DFT results

Within r2SCAN+SOC, electron transport in Sr₃B₆O₁₁F₂ in P2₁, no. 4 is found to have a thermopower at 900 K for a doping level of 1e+21 cm⁻³ of -53 uV/K. Gold-197 Mössbauer spectra of Mn₂AuGe₂ in Pmma, no. 51 was studied in DFT-r2SCAN, where its Mössbauer quadrupole splitting of gold equals 2.10 mm/s, its Vzz at the Au nucleus equals 17.4 ×10²¹ V/m² and its gold electric field gradient (EFG) asymmetry parameter equals 0.95. Within DFT-r2SCAN, iridium-193 Mössbauer spectra of Mn₄Ir₂GaSi in P4̄m2, no. 115 is found to have a Mössbauer quadrupole splitting of iridium of 1.00 mm/s, a Vzz at the Ir nucleus of 6.10 ×10²¹ V/m² and an iridium electric field gradient (EFG) asymmetry parameter of 0.61. Co₃Ni₂Ir₂ in C2/m, no. 12 was studied in r2SCAN+SOC, where its orbital moment per Ni atom for M ∥ [1 0 −0.11] equals 0.032 μB, its orbital moment per Ir atom for M ∥ [1 0 −0.11] equals 0.134 μB, its m_orb(Ni) for M ∥ b equals 0.045 μB and its m_orb(Ir) for M ∥ b equals 0.125 μB. V3CrRu4 in Pmmm was studied in r2SCAN+SOC, where its m_orb(Cr) for M ∥ b equals -0.003 μB and its m_orb(Cr) for M ∥ a equals 0.007 μB. Within r2SCAN+rVV10, PuNI in P4/nmm, no. 129 is found to have a Pu–N nearest-neighbor distance of 2.26 Å and a Pu–I nearest-neighbor distance of 3.38 Å. CoIrSi in Pnma, no. 62 was studied in r2SCAN+SOC, where its cobalt orbital moment m_orb for S ∥ c equals 0.033 μB, its iridium orbital moment m_orb for S ∥ c equals 0.003 μB and its m_orb(Co) for M ∥ b equals 0.051 μB. Au₃In₃Sb in R3̄, no. 148 was studied in DFT-r2SCAN, where its Vzz at the Au nucleus equals 7.88 ×10²¹ V/m², its gold electric field gradient (EFG) asymmetry parameter equals 0.76, its magnitude of CQ(Au) equals 104 MHz and its highest nuclear quadrupole resonance frequency of gold equals 56.9 MHz.